Calculated properties

Compound; Symmetry; Functional; Formation enthalpy [eV atom⁻¹]
ZrTiTe6; Pm; r²SCAN+rVV10; -0.70